Computed values

| Compound | Space group | System | Method | Remark | Result |
|---|---|---|---|---|---|
| polar o-Hf0.5Zr0.5O2 co-doped on the cation sublattice with Ge (3.12%) and Ce (3.12%) | - | σ = 0, one Hf15Zr15GeCeO64 SQS supercell, coherent polarization reversal with polar/spacer layer exchange | r²SCAN | the same calculation in r2SCAN+rVV10 missed its lab check; another path to the same state is lower; real films switch at far lower fields | intrinsic coercive field from the path's steepest slope (forward) 11.3 MV/cm; intrinsic coercive field from the path's steepest slope (backward) 11.0 MV/cm |
| amorphous SiO2 with a monoclinic HfO2(001) overlayer | - | added Y atom (bonded to 7 O at 2.06 to 2.74 Å; 1.0 Å into the monoclinic HfO2 from the interface) at Y on Hf's site (charge +1; 1.0 Å into the monoclinic HfO2 from the interface) in a stack | PBEsol ΔSCF on HSE06 geometries | atoms' shifts narrowly missed their lab check; one small model of the interface; not converged with the cell's size | difference of the Y 3d binding energy from that of gaseous YF3 (the solid's counted from the valence band maximum of monoclinic HfO2, and the gas's from the vacuum level) -10.15 eV |
| NbAs | No. 109 | suspended (001)-oriented film, 2.95 nm in thickness,, thickness: 20 atomic layers, termination: asymmetric (Nb on top), adsorbate: N (ordered, top side only), coverage: 8.3 atoms/nm² | r²SCAN | this method missed its lab check on elements' work functions | work function (mean of the top and bottom faces) 5.98 eV |
| CH3C(CH)OH(a) → CH3C(CH)O(a) + H(a) on RuAl(110)-Al/Ru | - | - | optB88-vdW//rev-vdW-DF2 | not checked against measurements | reaction energy (each species adsorbed separately) -0.87 eV |
| clean CoO(100) | - | reaction CoCl2(PMe3)2* + 2 H* (on O) → Co vacancy holding 2 H + CoCl2(PMe3)2(g) at a top Co atom (originally bonded to 5 O), 1.42 nm^2 surface supercell | rev-vdW-DF2//r2SCAN+rVV10 | not checked against measurements; a structure isn't fully relaxed; another spin state is close in energy; its electronic state is in doubt | desorption energy of the etch product 2.35 eV |
| surface reaction WOF4_ad → WF4_ad + O_ad on Si-terminated WSi2(112) (tetragonal phase) in the presence of 18.5 coadsorbed W per nm² | - | cell cross-section 1.24 nm^2 | r2SCAN+rVV10//rev-vdW-DF2 | the same calculation in rev-vdW-DF2 missed its lab check on clean surfaces' barriers; the barrier may be too high, as the path starts above the reactants' lowest state; the surface itself rearranges; the layer is metastable; further bonds break past the saddle | energy of the transition state relative to the gas-phase reactant -5.30 eV |
| zinc blende ZnSe | - | Zn monovacancy, net magnetization 1 μB (q = +1), 0 μB (q = 0) | DD-r2SCAN | the same atoms are lower as another defect; from an extrapolated curve; such barriers missed their lab check, and real ones can be far lower | classical capture barrier from the configuration-coordinate curves (hole capture at charge 0) 0.00 eV; Marcus capture barrier (hole capture at charge 0) 0.01 eV |
| Cl-covered CoSi2(111), Si-Co-Si trilayer terminated (8.2 Cl per nm², starting from the bare surface) | - | 1.10 nm^2 surface supercell | r2SCAN+rVV10 | - | work function 5.92 eV; change in work function from the unmodified surface 0.59 eV |
| 4H-SiC | No. 186 | pair made of a Ti dopant on a Si site and a S dopant on a C site, 4H polytype, charge +1, spin 1/2, on the quasi-cubic site of C and the quasi-cubic site of Si, about Cs symmetry, nucleus: C with 4 Si at 1.87 to 1.89 Å, 4.05 Å from the atom with the most spin, mean of 2 alike | r2SCAN on HSE06 geometries | not fully relaxed | net spin on the atom (in its Voronoi cell) 0.011 electrons |
| the reaction Cu(acac)2* → Cu(CH3C(O)CHC(CH2)O)(acac)* + H* on Al-terminated θ-CuAl2(001) | - | acac: acetylacetonate | optB88-vdW//rev-vdW-DF2 | this method puts whole depositions too far uphill; the surface itself rearranges; a bond is so stretched that an adsorbate may be little more than its pieces | reaction energy (each species adsorbed separately) -0.65 eV |
| Si-O scission by HF(aq) + H3O⁺(aq) in SiF3-OAl(OH)2(H2O) (Al silicate cluster) | - | 1 M pre-complexed etchant, +3 explicit H2O, associative route | ωB97M-V/SMD//B3LYP-D4 | this method missed its lab check; the change with temperature is unreliable; the metal has fewer neighbors than in many solids, so may react far more easily than its film; the metal may hold too few waters; forms with a further bridge, which can be much lower, were left out | Gibbs energy barrier at 80 °C (largest rise from the reactants or any minimum reached first) 45.7 kJ/mol; log10 of the Eyring rate per bond in s⁻¹ (80 °C, 1 mol/L of preassociated etchant) 6.1 |
| HfN | Fm-3m | Pd on N's site, rich limits set by the pure elements or spontaneous vacancies, ignoring other compounds | r²SCAN | not checked against measurements | solution energy (Hf-rich, Pd from bulk Pd) 3.22 eV; solution energy (N-rich, Pd from bulk Pd) 4.11 eV |
| AlOs | No. 221 | Si impurity, element-rich limits at μ_i = μ_i(pure element) or where a vacancy formation energy reaches zero, other compounds neglected | optB86b-vdW on r2SCAN geometries | the same calculation in r2SCAN missed its lab check; this route is in doubt | equilibrium activation energy of diffusion by Os vacancies, from its most stable site (Os-rich) 4.59 eV; equilibrium activation energy of diffusion by Al vacancies, from its most stable site (Os-rich) 5.69 eV; equilibrium activation energy of diffusion by Os vacancies, from its most stable site (Al-rich) 2.38 eV; equilibrium activation energy of diffusion by Al vacancies, from its most stable site (Al-rich) 6.43 eV |
| aqueous oxidation of the Si-Si bond of SiH2(NH2)-SiH3 (a cluster model of silicon-rich nitride) by H2O2 | - | stepwise oxidative pathway, 1 M etchant, 3 added explicit waters | ωB97M-V/C-PCM//B3LYP-D4 | this method missed its lab check | Gibbs energy of the reactant complex relative to the separated reactants (25 °C) 21.7 kJ/mol; Gibbs energy of the first intermediate relative to the separated reactants (with the bond whole, 25 °C) 49.5 kJ/mol; Gibbs energy of the second transition state relative to the separated reactants (Si-O forms and Si-O breaks, 25 °C) 62.4 kJ/mol; Gibbs energy of the second intermediate relative to the separated reactants (adduct, 25 °C) -17.9 kJ/mol; Gibbs energy of the product complex relative to the separated reactants (25 °C) -547.8 kJ/mol |
| β-Si3N4(0001) with respective NH2 and NH surface densities of 6.0 and 6.0 nm⁻² | - | reaction Ta-N-H* + TiCl4 → Ta-N-TiCl3* + HCl (next cycle's ligand exchange; following N-H* + TaCl5 → N-TaCl4* + HCl and then N-TaCl4* + NH3 → N-TaCl3(NH2)* + HCl and then N-TaCl3(NH2)* + NH3 → N-TaCl2(NH2)2* + HCl and then N-TaCl2(NH2)2* + NH3 → N-TaCl(NH2)3* + HCl and then N-TaCl(NH2)3* + NH3 → N-Ta(NH2)4* + HCl; the grafted Ta is bonded to one NH of the surface), slab area 1.50 nm² per cell | transition-state theory on r2SCAN+rVV10 | this method missed its lab check on barriers; a higher saddle may lie on the way; the products lie above the transition state; the saddle covers only a later part of the step | log10 of the rate constant of crossing the barrier in s⁻¹ (from the start of the path, 100 °C) -1.4; log10 of the rate constant of crossing the barrier in s⁻¹ (from the start of the path, 200 °C) 1.8; log10 of the rate constant of crossing the barrier in s⁻¹ (from the start of the path, 300 °C) 3.9; log10 of the rate constant of crossing the barrier in s⁻¹ (from the start of the path, 400 °C) 5.4 |
| 6-layer WS2 with stacking order AbA-CaC-AbA-BcB-AbA-BcB | - | atomic planes listed from the bottom, A/B/C for anions and a/b/c for cations | DFT-LDA | not checked against measurements | spacing between the facing atomic planes of layers 1 and 2 (from the bottom) 2.935 Å; spacing between the facing atomic planes of layers 2 and 3 (from the bottom) 2.943 Å; spacing between the facing atomic planes of layers 3 and 4 (from the bottom) 2.943 Å; spacing between the facing atomic planes of layers 4 and 5 (from the bottom) 2.943 Å; spacing between the facing atomic planes of layers 5 and 6 (from the bottom) 2.935 Å |
| indium zinc oxide (amorphous, 1 In per 3 Zn) | - | O atom (bonded to 3 Zn; 2.91 Å from the defect) at an O vacancy with one H 3.7 Å away (charge -1; as H on metal; the missing O was bonded to 4 Zn; the metals nearest to the vacant site are Zn at 1.3 Å, Zn at 1.7 Å, Zn at 1.7 Å, Zn at 2.8 Å and In at 3.3 Å) | HSE06 on r2SCAN geometries | such values missed their lab check; a learned potential made the glass; it may ionize in a larger cell; metals trap two of the electrons, and in HSE06 such forms are almost never as stable as charge +1; includes a lasting rearrangement of the glass | quadrupole coupling C_Q of ¹⁷O -2.84 MHz |
| Ti interstitial in a-Ru72B28 | - | relaxed from the largest voids, site-averaged | PBEsol on r2SCAN geometries | not checked against measurements; a learned potential made the glass | solution energy (against bulk Ti) -0.97 eV |
| the gas-phase dissociative ionization e⁻ + GeH2(NMe2)2 → GeH2(NMe2) + NMe2⁺ (rearranged) + 2 e⁻ | - | - | B2GP-PLYP-D3(BJ)//ωB97X-D3(BJ) | not checked against measurements | thermochemical threshold energy at 0 K 8.76 eV |
| reaction MoBr4(g) + NH3(g) → MoN(s) + 1/2 Br2(g) + 3 HBr(g) | - | - | optB88-vdW//rev-vdW-DF2 | this method missed its lab check, putting depositions too far uphill | electronic reaction energy 1.20 eV; reaction free energy with each gas at 1 bar (200 °C) 0.17 eV; reaction free energy with each gas at 1 bar (300 °C) 0.03 eV; reaction free energy with each gas at 1 bar (400 °C) -0.11 eV |
| indium gallium oxide (amorphous, 1 In per 5 Ga) | - | O atom (bonded to 1 In and 2 Ga; 3.63 Å from the defect) (the higher in coupling of 2 such) at an O vacancy (charge 0; the missing O was bonded to 3 Ga; nearest metals Ga at 1.4 Å, Ga at 1.6 Å, Ga at 2.8 Å, Ga at 3.2 Å and Ga at 3.4 Å) | r²SCAN | such values missed their lab check; a learned potential made the glass | quadrupole coupling C_Q of ¹⁷O 5.27 MHz; field-gradient asymmetry η 0.44 |
| indium zinc oxide (amorphous, 5 In per 1 Zn) | - | In atom (bonded to 5 O; 2.64 Å from the defect) at interstitial H (charge -1; as a hydroxyl; nearest metals In at 2.6 Å, In at 2.7 Å, In at 2.7 Å, In at 3.0 Å and In at 3.1 Å) | r²SCAN | not checked against measurements; a learned potential made the glass; it may ionize in a larger cell; metals trap two of the electrons, and in HSE06 such forms are almost never as stable as charge +1; includes a lasting rearrangement of the glass; without the cell's charged background, about 0.2 eV higher per unit of positive charge; with the core hole its sign may differ | initial-state In 1s binding-energy shift (relative to its element's mean in the defect-free film) 0.14 eV; initial-state In 1s binding-energy shift (relative to the same atom without the defect) 0.56 eV |
| Ni(EtCp)2 adsorbed on Al-terminated Ni2Al3(10-11) | - | - | optB88-vdW//rev-vdW-DF2 | the same calculation in rev-vdW-DF2 missed its lab check | adsorption energy (negative if bound) -2.19 eV; formation energy (against Ni(s), CH4(g) and H2(g)) 12.86 eV |
| H-Si(100) surface (2×1, 1 H on each dimer atom) | - | etch step (*Si)2(*SiH)SiH + H2O2(g) → (*Si)(*SiH)SiH(OH) + *Si(OH) (H2O2 breaking the Si-Si back bond; biaxially strained by -2%), supercell cross-section 1.14 nm² | r2SCAN+rVV10 | not checked against measurements | reaction energy (from the separated reactants to the product) -4.00 eV |